DFT results

With WC, we obtain for the (10-10) face of NbTiGe (space group P-62m, #189) (17.8 Å thick film) (remark: doubtful: it includes the strain energy of another functional's geometry) a specific surface energy of 2.43 J/m².